Within r2SCAN+rVV10 with HSE06 band edges, C_Sb in Ga4SnSb2Se (space group #121) is found to have a (0/-) charge transition level above the VBM of 0.02 eV and a (0/-) charge transition level below the CBM of 0.65 eV.
Va_Cu in SrCuTeF (space group #129) was studied in r2SCAN with HSE06 band edges, where its (0/-) charge transition level above the VBM equals 0.08 eV and its (0/-) charge transition level below the CBM equals 2.46 eV.
O on F's site next to Y on Ca's site in CaF2 (space group Fm-3m) was studied in r²SCAN, where its (+/0) charge transition level above the VBM equals 2.02 eV.
Within HSE06, Va_O in SrAu2O4 (space group #88) is found to have a (0/-) charge transition level above the VBM of 2.37 eV, a (0/-) charge transition level below the CBM of 0.89 eV, a (-/2-) charge transition level above the VBM of 3.07 eV and a (-/2-) charge transition level below the CBM of 0.19 eV.
Within r²SCAN, Al on Zn's site next to Cl on S's site in zinc-blende ZnS (space group F-43m) (remark: Al_Zn–Cl_S(+2) is lower with its parts further apart; the host may rearrange around Al_Zn–Cl_S(0)) is found to have a (2+/0) charge transition level above the VBM of 2.20 eV.
Within HSE06, N_Te in CsAgHfTe3 (space group #11) (site 2e at 0.53 0.25 0.87) is found to have a (0/-) charge transition level above the VBM of 0.03 eV and a (0/-) charge transition level below the CBM of 0.74 eV.
H_i in defect chalcopyrite ZnGa2Te4 was studied in HSE06, where its (+/-) charge transition level above the VBM equals 1.11 eV and its (+/-) charge transition level below the CBM equals 0.69 eV.
Li_Ca in CaSnO3 (space group #62) was studied in HSE06, where its (0/-) charge transition level above the VBM equals 0.81 eV and its (0/-) charge transition level below the CBM equals 3.37 eV.
Within DD-RSH-CAM, interstitial O in NdB3O6 (space group C2/c) (remark: further charges may be stable; 4f levels left out) is found to have a (0/2-) charge transition level above the VBM of 3.59 eV and a (0/2-) charge transition level below the CBM of 5.99 eV.
Within PBE0, the F_O–S_O center in monoclinic HfO2 (space group #14) (remark: F_O–S_O(+7) is lower with its parts further apart; F_O–S_O(+7) may not be converged; F_O–S_O(+5) may not be converged; a level of F_O–S_O may be missing) is found to have a (7+/5+) charge transition level above the VBM of 1.15 eV.
Within HSE06, Va_O in SrLaMgTaO6 (space group #7) (site 2a at 0.0 0.48 0.79) is found to have a (2+/+) charge transition level above the VBM of 3.56 eV, a (2+/+) charge transition level below the CBM of 2.24 eV, a (+/0) charge transition level above the VBM of 4.30 eV, a (+/0) charge transition level below the CBM of 1.50 eV, a (0/-) charge transition level above the VBM of 5.13 eV and a (0/-) charge transition level below the CBM of 0.67 eV.
Nb on Mo's site in 2H-MoS2 (space group P63/mmc) was studied in r2SCAN+rVV10 with HSE06 band edges (remark: The perfect crystal gains by a distortion that a defect or a carrier set off in another calculation, so it is probably unstable at 0 K, and these numbers are for the undistorted form), where its (0/-) charge transition level above the VBM equals 0.09 eV and its (0/-) charge transition level below the CBM equals 1.35 eV.
Mg_Al in ordered In0.75Al0.25Sb (space group #121) was studied in HSE06, where its (0/-) charge transition level above the VBM equals 0.02 eV and its (0/-) charge transition level below the CBM equals 0.81 eV.
Within r2SCAN with HSE06 band edges, N_O in ordered Ge0.5Si0.5O2 (space group #152) (site 6c at 0.13 0.72 0.79) is found to have a (+/0) charge transition level above the VBM of 1.40 eV, a (+/0) charge transition level below the CBM of 5.11 eV, a (0/-) charge transition level above the VBM of 3.57 eV and a (0/-) charge transition level below the CBM of 2.94 eV.
H_i in BiSc(BO3)2 (space group #148) was studied in r2SCAN with HSE06 band edges, where its (+/-) charge transition level above the VBM equals 3.17 eV and its (+/-) charge transition level below the CBM equals 1.96 eV.
Er_Na in Cs2NaErCl6 (space group #225) was studied in HSE06 (remark: 4f levels left out), where its (2+/+) charge transition level above the VBM equals 5.05 eV, its (2+/+) charge transition level below the CBM equals 1.66 eV, its (+/0) charge transition level above the VBM equals 5.92 eV, its (+/0) charge transition level below the CBM equals 0.80 eV, its (0/-) charge transition level above the VBM equals 6.45 eV and its (0/-) charge transition level below the CBM equals 0.26 eV.